rev-vdW-DF2 gives SiH3N(CH3)2 adsorbed on the N(CH3)2-precovered Si-terminated TaSi2(10-12) surface (3.9 N(CH3)2/nm²) (1.53 nm² cell) (remark: an adsorbed state may be short-lived; it may split as it lands) a net charge of the adsorbed species by Bader analysis of 0.00 e, an adsorption-induced work function change of 0.09 eV and an ω_max of the adsorbate (harmonic) of 3009 1/cm. ωB97X-D3(BJ) predicts that gaseous Ni(OH)(iPr-amd)⁺ (quartet, cation of: (N,N'-diisopropylacetamidinato)(hydroxo)nickel) (remark: a ground state's spin is unsure) has an energy of zero-point vibrations of 7.010 eV.